Calculated properties

| Compound | Space group | System | Functional | Remark | Result | expt. |
|---|---|---|---|---|---|---|
| HgLa$_4$CaSe$_8$ | I$\bar{4}$, tetragonal | - | PBE | doubtful | hole mass (harmonic mean over directions) 0.327 m_e | - |
| GaAl$_2$As$_3$ | I$\bar{4}$m2, tetragonal | +1% biaxial strain in the (110) plane | SCAN | - | hole mass (harmonic mean over directions) 0.198 m_e; energy relative to the unstrained cell 1.836 meV/atom; mean in-plane stress, positive in tension 1.203 GPa | - |
| Rb2SnAs2 | Ibam | on the lattice of Cs2SnAs2 | r2SCAN | - | hole mass (harmonic mean over directions) 1.362 m_e | - |
| SnGeSi2O8 | Pm | - | LDA | - | hole mass (harmonic mean over directions) 1.410 m_e | - |
| Si$_2$GeO$_6$ | C222, orthorhombic | -0.8% biaxial strain in the (001) plane | PBE | doubtful | hole mass (harmonic mean over directions) 2.801 m_e | - |
| ZrTiO4 | P21/m | - | PBE | - | hole mass (harmonic mean over directions) 2.034 m_e | - |
| InAl$_2$GaO$_6$ | R3, rhombohedral | +2.25% shear strain between [1-100] and [0001] | r2SCAN | doubtful | hole mass (harmonic mean over directions) 1.808 m_e | - |
| ZrHfS$_4$ | P$\bar{4}$m2, tetragonal | - | PBEsol | doubtful | hole mass (harmonic mean over directions) 0.347 m_e | - |
| MgCdZn3S5 | R3m | - | LDA | - | hole mass (harmonic mean over directions) 0.521 m_e | - |
| gallium phosphide | R$\bar{3}$m, rhombohedral | at 8 GPa | r2SCAN+D3(BJ) | - | hole mass (harmonic mean over directions) 0.251 m_e | GaP (F-43m) at ambient pressure: hole mass = 0.5 m_e (298 K) |
| ZnMgO$_2$ | C2/m, monoclinic | -2.4% uniaxial strain along [100] | PBEsol | doubtful | hole mass (harmonic mean over directions) 0.929 m_e | - |
| SnBi$_2$ZnO$_6$ | R3, rhombohedral | - | LDA | - | hole mass (harmonic mean over directions) 2.097 m_e | - |
| SnSi$_5$C$_6$ | P3m1, trigonal | +3% uniaxial strain along [11-20], other dimensions held | LDA | - | hole mass (harmonic mean over directions) 0.614 m_e; energy relative to the unstrained cell 13.21 meV/atom; uniaxial stress, positive in tension 12.33 GPa | - |
| Zn$_2$Pb$_2$S$_3$Se | P3m1, trigonal | - | r2SCAN | - | hole mass (harmonic mean over directions) 0.739 m_e | - |
| Al$_3$InZn$_2$O$_8$ | R$\bar{3}$m, rhombohedral | - | PBEsol | - | hole mass (harmonic mean over directions) 1.773 m_e | - |
| SnGe2STe2 | Cm | -1% uniaxial strain along [010] | PBE | - | hole mass (harmonic mean over directions) 0.240 m_e; energy relative to the unstrained cell 0.478 meV/atom; uniaxial stress, positive in tension -0.552 GPa | - |
| ScCu2InO4 | C2/m | +3% uniaxial strain along [001] | PBEsol | doubtful | hole mass (harmonic mean over directions) 3.688 m_e | - |
| Hg$_2$CdMg$_2$Te$_5$ | I$\bar{4}$m2, tetragonal | +3% biaxial strain in the (110) plane | LDA | - | hole mass (harmonic mean over directions) 0.112 m_e; energy relative to the unstrained cell 6.663 meV/atom; mean in-plane stress, positive in tension 1.063 GPa | - |
| Ta$_2$Y$_2$SrO$_9$ | I4/mmm, tetragonal | at 4 GPa | vdW-DF-cx | - | hole mass (harmonic mean over directions) 1.614 m_e | - |
| titanium dioxide(B) | C2/m, monoclinic | -1.2% biaxial strain in the (010) plane | GFN1-xTB (tight binding) | doubtful | hole mass (harmonic mean over directions) 4.290 m_e | unstrained TiO2 (anatase, I41/amd): hole mass = 0.8 m_e |
| Ti$_2$ZrPb$_3$O$_9$ | Pmm2, orthorhombic | -1% biaxial strain in the (001) plane | PBEsol | doubtful | hole mass (harmonic mean over directions) 0.500 m_e | - |
| Al$_2$PAs | R3m, rhombohedral | - | PBE+D3(BJ) | - | hole mass (harmonic mean over directions) 0.283 m_e | - |
| Al$_6$PAs$_3$Sb$_2$ | P3m1, trigonal | - | r2SCAN | - | hole mass (harmonic mean over directions) 0.286 m_e | - |
| Sr$_2$BaP$_2$O$_8$ | R$\bar{3}$m, rhombohedral | - | RPBE | - | hole mass (harmonic mean over directions) 2.165 m_e | - |